Simulation summary

r²SCAN+rVV10 predicts that β-NaC₂N₃ has a total magnetic moment per atom of 0.0 μB/atom.
r²SCAN gives NaAgO₂ (sodium silver oxide) (#63) a mean atomic volume of 14 Å³ per atom.
r²SCAN gives RaBa₂FeO₅ (radium barium iron oxide) (#140) a mean atomic volume of 18 Å³ per atom.
r²SCAN+rVV10 predicts that Ge2As2Se5 (P-3m1) has a ΔEf of -0.1 eV atom⁻¹.
r²SCAN+rVV10 gives Li₆CS (#123) a ΔEf of -0.3 eV atom⁻¹.
r²SCAN gives Sr3Fe4O12 (R3m) a crystal density of 4.87 g/cm³ and a cohesive energy (E_coh) of 5.03 eV atom⁻¹.
r²SCAN gives Rb₃Mn₄F₁₂ (rubidium manganese fluoride) (#47) a crystal density of 4.12 g/cm³, a formation energy with respect to competing phases of 10 meV per atom, a cohesive energy (E_coh) of 4.33 eV atom⁻¹ and a DOS(EF) of 0.14 per eV per atom.
r²SCAN+U predicts that BaNd₂Fe₂O₇ (barium neodymium iron oxide) (#136) has a ΔEf of -2.9 eV atom⁻¹.